Calculated properties

crystal & symmetry & case & theory & remark & result \\
\hline
SiCl adsorbate on Mo(110) & - & - & rev-vdW-DF2 & some starts fell apart, so it may be short-lived & net Bader charge of the adsorbate -0.37 e; adsorption-induced work function change at a coverage of one adsorbate per 1.12 nm² 0.30 eV; maximum harmonic vibrational wavenumber of the adsorbate 561 cm-1 \\
bare RuAl(110) & - & surface Al atom (bonded to 6 Ru and 4 Al, and to Cl of the adsorbate; level with the adsorbate-free surface's top heavy atom; one of 2 alike) beside reacted SnCl4 (split into Cl2Sn (on Ru) and 2 × Cl (on Al and Ru)), coverage 1.00 per nm² & PBEsol ΔSCF on r2SCAN+rVV10 geometries & its lab check passed, but had no case like this; its calibration, in a metal, may not carry over; other products may be lower & BE(Al 2p3/2) relative to the Fermi edge with single-line experimental calibration 72.35 eV \\
gas-phase dissociative electron attachment e⁻ + Hf(NMe2)2(OH)2 → Hf(NMe2)2(OH)⁻ + OH & - & - & r2SCAN-D4//ωB97X-D3(BJ) & not checked against measurements & 0 K thermochemical limit for the reaction 5.36 eV \\
(0001) face of beta-Si$_3$N$_4$ carrying 6.0 NH$_2$ sites and 6.0 NH sites per nm² & - & band of the umbrella of CH3 bonded to Si (2 modes per cell) at the reacting site after the step N-H* + SiMe3Cl → N-SiMe2Cl* + CH4, cell area 1.5 nm² & r2SCAN+rVV10 & such values missed their lab check in r2SCAN+rVV10; the product may have lower forms & intensity-weighted band centre (harmonic) 1263 cm-1; harmonic wavenumber with deuterium substituted for hydrogen 1005 cm-1 \\
an isolated pair of neutral La and Hf atoms & - & lowest electronic state found, the interaction energy over the bare nuclei's repulsion & scalar-relativistic r2SCAN & not checked against measurements & screening function at r = 0.4 Å 0.0580; screening function at r = 0.45 Å 0.0450; screening function at r = 0.5 Å 0.0356; screening function at r = 0.6 Å 0.0232; screening function at r = 0.7 Å 0.0154; screening function at r = 0.8 Å 0.0104 \\
gas-phase reaction GeH3(NH2) → GeH2 + NH3 & - & - & transition-state theory on ωB97M(2)//PBE0-D3(BJ) & not checked against measurements & log10 of the high-pressure-limit unimolecular rate constant k∞ in s⁻¹ at 200 °C -13.9; log10 of the high-pressure-limit unimolecular rate constant k∞ in s⁻¹ at 300 °C -9.1; log10 of the high-pressure-limit unimolecular rate constant k∞ in s⁻¹ at 400 °C -5.7 \\
Al-terminated theta-CuAl$_2$(110) joined to Al$_2$-terminated theta-CuAl$_2$(110) through 8.2 × 10¹⁴ atoms cm⁻² of carbon & - & layers listed bottom to top, close-packed directions aligned & RPBE & the same calculation in r2SCAN missed its lab check; an idealized interface; the parted faces rebuild; a lower structure may exist & W$_{sep}$,min 1.62 J m-2 \\
amorphous InZnO_x (In/Zn = 1/3) & - & O atom (bonded to 2 In and 2 Zn; 3.09 Å from the defect) at an O vacancy holding one H (charge -1; as H on metal; the missing O was bonded to 1 In and 3 Zn; nearest metals In at 1.4 Å, Zn at 1.8 Å, Zn at 2.1 Å, Zn at 2.7 Å and Zn at 3.3 Å) & LAK on r2SCAN geometries & such values missed their lab check; a learned potential made the glass; it may ionize in a larger cell; metals trap two of the electrons, and in HSE06 such forms are almost never as stable as charge +1; the sign means little, as η is near 1 & ¹⁷O QCC (C_Q) 1.44 MHz \\
glassy InGaZnO$_4$ & - & O vacancy (charge +1; the missing O was bonded to 2 In and 2 Zn; nearest metals In at 2.1 Å, Zn at 2.4 Å, In at 2.4 Å, Zn at 2.8 Å and Zn at 3.8 Å) & LAK on r2SCAN geometries & not checked against measurements; a learned potential made the glass; it may ionize in a larger cell; this form is never the stable one in HSE06 & In, Ga and H hyperfine-induced ESR width (SD of the full spectrum about its centre) 460.0 mT; standard deviation of the full EPR spectrum due to In, Ga and H hyperfine splittings excluding the largest-contributing nucleus 50.7 mT; participation ratio (PR) of the spin density as a fraction of a roughly 170-atom cell 0.057 \\
amorphous indium gallium zinc oxide with an atomic ratio of In:Ga:Zn = 3:1:2 & - & H atom (neighbours Ga at 1.73 Å (which has 3 O), Zn at 1.79 Å (3 O); nearest O at 2.71 and 2.75 Å) at an O vacancy holding one H (charge -1; as H on metal; the missing O was bonded to 1 In, 1 Ga and 2 Zn; nearest metals Zn at 1.9 Å, Ga at 1.9 Å, Zn at 2.4 Å, In at 3.2 Å and Ga at 3.4 Å) & HSE06 on r2SCAN geometries & such values missed their lab check, which had only other elements; a learned potential made the glass; it may ionize in a larger cell; metals trap two of the electrons, and in HSE06 such forms are almost never as stable as charge +1 & C_Q (e²qQ/h) of ²H 0.046 MHz; EFG asymmetry parameter η 0.59 \\
isolated Nb⁰–Re⁰ atom pair & - & lowest-energy spin-unrestricted solution found & scalar-relativistic r2SCAN & - & excess of α over β electrons at an interatomic distance of 1.5 Å 0.00; excess of α over β electrons at an interatomic distance of 1.6 Å 0.00; excess of α over β electrons at an interatomic distance of 1.8 Å 0.00 \\
bare W(110) & - & reaction MoCl4* → MoCl3* + Cl* (further dissociation; following MoCl5 → MoCl4* + Cl*; the grafted Mo is bonded to four W of the surface), 1.13 nm² cell & RPBE//r2SCAN+rVV10 & not checked against measurements; a structure isn't fully relaxed & reaction energy, E(products) − E(reactants) 0.01 eV \\
quartz (silica) & P3$_2$21, No. 154 & substitutional Ge on the Si site adjacent to substitutional Al on the Si site, charge -1, atom: Al with 4 O at 1.73 to 1.74 Å, part of the defect & HSE06 ΔSCF on r2SCAN geometries & such values missed their lab check, which had only other elements & Al 2p XPS chemical shift vs. Al on the Si site (q = -1) 0.01 eV \\
GaAs (gallium arsenide) & - & substitutional Cl on the As site, charge +1, spin 1/2, about C3v symmetry, nucleus: As with 4 Ga at 2.45 Å, 6.16 Å from the atom with the most spin, mean of 3 alike & HSE06 & this charge is never the stable one & eQV_zz/h at the ⁷⁵As nucleus 3.47 MHz; EFG asymmetry parameter η 0.77; integrated spin magnetization in the atom's Voronoi volume 0.021 electrons; site-projected net spin of s character (PAW sphere) 0.004 electrons; net p-electron spin within the atom's projector augmented-wave sphere 0.008 electrons \\
isolated Ti⁰–Cu⁰ atom pair & - & lowest electronic state found, relative to the separated-atom limit & scalar-relativistic Hartree-Fock & not checked against measurements & E$_{int}$ at R = 0.2 Å 11660.6 eV; E$_{int}$ at R = 0.25 Å 7080.5 eV; E$_{int}$ at R = 0.3 Å 4550.9 eV; E$_{int}$ at R = 0.35 Å 3090.2 eV; E$_{int}$ at R = 0.4 Å 2196.9 eV; E$_{int}$ at R = 0.45 Å 1589.6 eV \\
SiH$_2$Cl$_2$* on Si-terminated HfSi(210) (cell axes b < c < a) & - & - & RPBE//rev-vdW-DF2 & the same calculation in rev-vdW-DF2 missed its lab check & adsorption energy (negative values indicate binding) -0.65 eV; energy of formation from HCl(g), SiH$_4$(g) and H$_2$(g) -2.07 eV \\
gaseous CoH(CO)⁻ & - & doublet, anion of: carbonylhydridocobalt & ωB97X-D3(BJ) & - & d(Co–H) 1.641 Å; d(Co–C) 1.701 Å; angle between the Co–C and Co–H bonds 180 deg \\
baddeleyite-type hafnium oxide & - & substitutional Li on the Hf site, charge -2, spin 1/2, about C1 symmetry, nucleus: Hf with 7 O at 2.04 to 2.22 Å, 2.21 Å from the atom with the most spin & PBEsol on HSE06 geometries & this charge is never the stable one; the isotropic part lacks core polarization & isotropic component of the ¹⁷⁷Hf hyperfine tensor -15.1 MHz; axial hyperfine constant b of hafnium-177 with A∥ = a + 2b -0.48 MHz \\
gas-phase metathesis RhCl(CO)$_2$ + Al(N(CH$_3$)$_2$)3 → Rh(N(CH$_3$)$_2$)(CO)$_2$ + Al(N(CH$_3$)$_2$)2Cl & - & - & PBE0-D3(BJ)//ωB97X-D3(BJ) & not checked against measurements & enthalpy of reaction at 298 K -20.2 kJ/mol \\
isolated N⁰–Al⁰ atom pair & - & lowest-lying electronic state obtained & scalar-relativistic r2SCAN & - & energy spacing of the two most stable electronic configurations identified at an interatomic distance of 1.4 Å 0.47 eV; energy spacing of the two most stable electronic configurations identified at an interatomic distance of 1.5 Å 0.06 eV \\
NH$_3$-promoted aqueous-phase hydrolysis of the Ta-O linkage in the TaO(OH)$_2$-OTaO(OH)$_2$ cluster representing Ta$_2$O$_5$ & - & reactants plus 3 explicit H2O, etchant conc. 1 M, hydrolysis route & r2SCAN-D4/SMD//B3LYP-D4 & this method missed its lab check; in ωB97M-V/SMD it lies below a neighboring minimum, so is no barrier from that side; includes the metal's uptake of water; the metal may hold too few waters; forms with a further bridge, which can be much lower, were left out & ΔG(separated reactants → TS) at 25 °C for Ta–O rupture -35.3 kJ/mol \\
amorphous indium gallium zinc oxide with an atomic ratio of In:Ga:Zn = 4:1:1 & - & O atom (neighbours Ga at 1.82 Å (which has 4 O), In at 2.11 Å (6 O), In at 2.34 Å (6 O)), pristine structure from quench run 3, 1 eV line broadening, absolute energy scale set by the measured peak of ZnO & r2SCAN with a full core hole & such values missed their lab check; a learned potential made the glass & rising-edge energy at 0.25 Mb in the O K-edge absorption spectrum 531.44 eV; spectral centroid E$_c$ of the oxygen K-edge absorption in the range 528 to 548 eV 538.29 eV; location of the 1st of 3 maxima in the O K-edge absorption cross-section 533.3 eV; energy of the 2nd of 3 peaks in the O K-edge XANES 537.7 eV; energy of the 3rd of 3 peaks in the O K-edge XAS spectrum 545.5 eV \\
H_i near the a-Al$_2$O$_3$/a-InGa$_3$Zn$_2$O$_8$ interface & - & 0.6 Å from interface 1 in a-InGa$_3$Zn$_2$O$_8$, bonded to 1 O for q = +1 and to 1 Ga + 1 Zn for q = -1 & TASK & one site in one model; a metastable level in HSE06; the glass itself may hold the carrier; the H stays a proton, with its electrons on the stack's own atoms; not converged with the cell's size; its depth differs with its charge; the same calculation in HSE06 missed its lab check & (0/-1) charge transition level above the VBM of amorphous InGa$_3$Zn$_2$O$_8$ 0.83 eV \\
Co$_2$YB$_2$ & I4/mmm, No. 139 & structure optimized with r2SCAN & PBEsol & - & average Fermi velocity 5.33 ×10⁵ m/s \\